DFT results

[PET-OMat-S (machine-learned potential)] rhombohedral InAlPSb (space group R3m), (11-20)-oriented surface, 8.5 Å thin film: γ_surf = 0.28 J m⁻²
[PBEsol] tetragonal Cs2NiO2 (space group I4/mmm), neutral nickel self-interstitial, 25-atom supercell, elemental reference states: E_f = 2.13 eV
[PBE] trigonal Al3PAs2 (space group P3m1), (11-20)-oriented surface, 6.0 Å thin film: electron affinity χ = 5.06 eV
[PBE] tetragonal Sr2TiZrO6 (space group P4/mmm): volume = 13.5 Å3/atom
[PBEsol] AgCuPdSn (space group Pmn21), (100) surface, 9.0 Å film: average DOS within approximately ±0.2 eV of the Fermi level = 0.384 states/eV per atom
[PBEsol] rhombohedral Sr4PtO6 (space group R-3c), iron-for-platinum substitution, on 1 of 4 sublattice sites: total spin moment per cell = 2 Bohr magnetons, largest atomic spin magnetic moment = 1.744 Bohr magnetons
[PBE] molybdenum diselenide (MoSe2), iron-for-molybdenum substitution in a sheet, x_Fe = 14.3%: total spin moment per cell = 2 Bohr magnetons, largest atomic spin magnetic moment = 1.523 Bohr magnetons
[LDA] 2H-TaS2 (space group P63/mmc), sheet, 1 layer: average DOS within approximately ±0.2 eV of the Fermi level = 0.759 states/eV per atom
[PET-OMat-S (machine-learned potential)] orthorhombic CuNiSn8 (space group C222): GH = 17.47 GPa, VRH Young's modulus = 46.18 GPa, ω_max(Γ) of the simulation cell = 173.0 cm-1, mixing enthalpy with respect to Ccce CuSn4 and Ccce NiSn4 = -1.760 meV atom⁻¹, ν_VRH = 0.322, longitudinal acoustic velocity (polycrystalline average) = 3.005 km/s
[revTPSS] monoclinic Mg5ZnO6 (space group C2/m), copper-for-magnesium substitution (site 2 of 3), x_Cu = 20%: total spin moment per cell = 1 Bohr magnetons, largest atomic spin magnetic moment = 0.607 Bohr magnetons
[PBEsol] tetragonal RbInTe2 (space group I4/mcm): volume = 35.1 Å3/atom
[PBEsol] hexagonal close-packed rhenium: average DOS within approximately ±0.2 eV of the Fermi level = 0.807 states/eV per atom
[PBE] hexagonal RbMgF3 (space group P63/mmc), neutral Rb vacancy (site 1 of 2), 30-atom cell, from the pure elements (remark: doubtful: it includes the strain energy of another functional's geometry): E_f = 6.22 eV
[PBE+D3(BJ)] monoclinic WMo2Se6 (space group Cm), nanosheet, 1 monolayer: E_vac − E_VBM = 5.21 eV
[LDA] InGaS2 (space group R3m), sheet, 1 layer (remark: doubtful): E_vac − E_VBM = 6.67 eV
[RPBE] cubic ZnN2O6 (space group Pa-3) (remark: doubtful: it includes the strain energy of another functional's geometry): ΔEf = -0.54 eV per atom [experiment: formation enthalpy = -483.7 kJ/mol (298 K)]
[PBE] rhombohedral ordered Al1.5Ga0.5O3 (space group R3): ΔEf = -2.71 eV per atom
[PBEsol+SOC] orthorhombic IrPtGe2 (space group Pmn21), (100)-oriented surface, 5.5 Å thin film: electron work function = 4.71 eV
[LDA] Mo4FeCoB4 (space group P4/m): average DOS within approximately ±0.4 eV of the Fermi level = 0.651 states/eV per atom, spin polarization ratio near the Fermi energy = -7.72 %, largest atomic spin magnetic moment = 2.016 Bohr magnetons
[r2SCAN] cubic lithium sulphide, (110)-oriented surface, 6.0 Å thin film: calculated E_gap = 3.69 eV
[WC] trigonal ordered Cd0.25Zn0.75O (space group P3m1), nitrogen-for-oxygen substitution (site 1 of 4), x_N = 25% (remark: doubtful): total spin moment per cell = 0.275 Bohr magnetons, largest atomic spin magnetic moment = 0.137 Bohr magnetons
[PBEsol] orthorhombic NaCd (space group Pmmn), (010)-oriented surface, 10.5 Å thin film: electron work function = 2.91 eV
[MS2] V3BiSb (space group R-3m) (remark: doubtful: it includes the strain energy of another functional's geometry): mixing enthalpy with respect to R-3m V3Sb2 and R-3m V3Bi2 = 22.05 meV atom⁻¹
[PBEsol] monoclinic CdMg3ZnTe5 (space group Pm): crystal density = 4.550 g cm⁻³, mean nearest-neighbor separation = 2.734 Å, cell parameter a = 7.826 Å, lattice parameter b = 4.504 Å, cell length c = 18.60 Å, β angle of the conventional unit cell = 98.26 °
[PET-MAD-S 1.6 (machine-learned potential)] monoclinic Pb4SnS2Te3 (space group C2/m), neutral sulfur-on-lead antisite defect (next to 6 Te), 30-atom supercell, elemental reference states: E_f = 1.97 eV
[PBEsol] monoclinic ordered Si0.25Ge0.75O2 (space group C2): crystal density = 3.512 g cm⁻³, mean nearest-neighbor separation = 1.700 Å, cell parameter a = 7.067 Å, lattice parameter b = 7.058 Å, cell length c = 7.091 Å, β angle of the conventional unit cell = 90.05 °
[PBEsol] Sn3GeO8 (space group Cmmm), neutral Ge-on-Sn antisite (site 1 of 2), 48-atom cell: calculated largest Eg near the Fermi energy = 0.725 eV, calculated HOMO-LUMO energy gap ΔEHL = 0.725 eV
[HSE06] orthorhombic silicon dioxide (SiO2) (space group Pna21), (100)-oriented surface, 10.2 Å thin film: calculated E_gap = 3.99 eV [experiment: bulk SiO2 (α-quartz, P3121): band gap = 8.9 eV]
[PBEsol] trigonal barium disilicide, (11-20)-oriented surface, 8.1 Å thin film: γ_surf = 0.59 J m⁻²
[PBEsol] C40 tungsten disilicide, neutral tungsten vacancy defect, in the tungsten-rich limit, using a cell of 27 atoms (remark: doubtful: it includes the strain energy of another functional's geometry): E_f = 2.29 eV
[PBE] WMo (space group Pmmm), (001) surface, 6.7 Å film: average DOS within approximately ±0.2 eV of the Fermi level = 0.858 states/eV per atom
[PBE] PtCoO2 (space group R-3m), (11-20) surface, 5.6 Å film (remark: doubtful: it includes the strain energy of another functional's geometry): γ_surf = 1.58 J m⁻²